compound, symmetry, system, theory, average bond length from Fe to its 8 closest atoms [Å]
orthorhombic LaTaFeSn2, "Cmmm, #65", 2/2 SL, r²SCAN, 2.879